DFT results

Crystal	System	Theory	Remark	EB(Ir 4f7/2) (EF = 0, calibrated to one experimental line) [eV]	ΔBE(Ir 4f7/2) vs. the substrate peak [eV]
bare Ir(111)	surface Ir atom (bonded to 9 Ir, and to Si of the adsorbate; 0.1 Å above the adsorbate-free surface's top heavy atom) beside reacted SiH2(NHtBu)2 (split into C8H20N2Si (on Ir) and 2 × H (on Ir)), coverage 0.63 per nm²	RPBE ΔSCF on r²SCAN+rVV10 geometries	its lab check passed, but had no case like this; other products may be lower	60.43	-0.38